crystal & symmetry & case & functional & result \\
\hline
NbMoCoAl9 & P312 & neutral Nb-on-Al antisite (site 1 of 4), 36-atom cell & MS0 & density of states within about 0.4 eV of the Fermi level 0.490 states/eV per atom; spin polarisation near the Fermi level 9.33 %; largest spin moment on one atom 1.364 μB \\
tetragonal intermetallic Au$_{12}$Cu$_{3}$Zn & P4/mmm & In$_{Au}$ (site 3 of 5), 8.33% In & PBEsol & density of states within about 0.4 eV of the Fermi level 0.303 states/eV per atom \\
rhombohedral intermetallic MgY$_{4}$Zn$_{2}$Al & R-3m & La$_{Y}$ (14-fold site), 1 in 16 & HSE06 & density of states within about 0.4 eV of the Fermi level 0.660 states/eV per atom \\
hexagonal V$_{5}$CAs$_{3}$ & P6$_{3}$/mcm & Mn$_{V}$ (8-fold site), 1 in 20 & LDA & density of states within about 0.4 eV of the Fermi level 0.895 states/eV per atom; spin polarisation near the Fermi level 1.26 %; net spin moment of the cell 3.006 μB; largest spin moment on one atom 2.264 μB \\
tetragonal intermetallic Ti$_{2}$NbZn$_{3}$ & P4/mmm & - & HSE12 & density of states within about 0.4 eV of the Fermi level 0.485 states/eV per atom \\
monoclinic intermetallic W$_{5}$MoIr$_{5}$Cu & Pm & neutral Ir$_{W}$ (site 3 of 5), 24-atom cell & SOGGA & density of states within about 0.4 eV of the Fermi level 0.618 states/eV per atom \\
Zr2V3Mn & R-3m & Hf substituting for Zr, 1 in 8 & mTASK & density of states within about 0.4 eV of the Fermi level 0.951 states/eV per atom \\
PdPtSb2 & P-3m1 & Sn substituting for Sb, 1 in 18 & PBEsol & density of states within about 0.4 eV of the Fermi level 0.503 states/eV per atom \\